Formula  Symmetry  System  Functional  Remark  Result
Mo2C  Pnnm  neutral O interstitial, 24-atom cell  HSE06  doubtful: the average over energy may be far from the value at the Fermi level itself, and can even change the other way  electronic DOS in a window of about ±0.4 eV centered on the Fermi energy 0.422 states/eV per atom
MgFeIr2  P4/mmm  -  PBEsol  -  electronic DOS in a window of about ±0.4 eV centered on the Fermi energy 0.881 states/eV per atom; largest atomic spin magnetic moment 2.029 Bohr magnetons
RhCo2Ni3Al6  P4/mmm  neutral Ni vacancy (site 1 of 2), 48-atom cell  BEEF-vdW  -  electronic DOS in a window of about ±0.4 eV centered on the Fermi energy 0.441 states/eV per atom; spin polarization around the Fermi energy 6.98 %; total spin moment per cell 4.511 Bohr magnetons; largest atomic spin magnetic moment 0.573 Bohr magnetons
Pt7Pd  Fm-3m  aluminum atom occupying a platinum lattice site (next to 12 Pt), 1 in 28  LDA  -  electronic DOS in a window of about ±0.4 eV centered on the Fermi energy 1.403 states/eV per atom